Calculated properties

formula & symmetry & theory & mixing enthalpy with respect to Fm$\bar{3}$m LiF and Fm$\bar{3}$m LiCl [meV/atom] \\
\hline
Li$_{2}$ClF & P4/mmm, No. 123 & DFT-PBEsol & 170.3 \\